First-principles data

According to PBE (216 sites) and PyCCE, NV⁻ in 3C-SiC, 1.1% ¹³C and 3.7% ²⁹Si has a nuclear memories per centre of 0.568, an inhomogeneous spin coherence time of 0.725 µs and a T2^Hahn of 1.60 ms.